Simulation summary

1. orthorhombic Na2PtO2(011) deposited on tetragonal HfO2(101): r2SCAN+rVV10 interfacial work of separation 0.751 J/m^2, minimum atom–atom distance between film and substrate 2.08 Å, interfacial dipole shift -2.05 eV
2. rhombohedral Al2O3(0001) deposited on trigonal MgI2(0001): r2SCAN+rVV10 interfacial work of separation 0.316 J/m^2, minimum atom–atom distance between film and substrate 2.91 Å, interfacial dipole shift 0.364 eV